DFT results

We ran GGA-PBEsol on vacancies created by randomly removing Au atoms in Al2Au (space group Fm-3m) (defect-to-lattice-site ratio 5.8:100, corresponding to 17% of the gold positions) (remark: many defects may have changed form on relaxing) and found that its d_min(Au–Au) is 3.91 Å, its shortest Au–Al distance is 2.50 Å and its d_min(Al–Al) is 2.58 Å.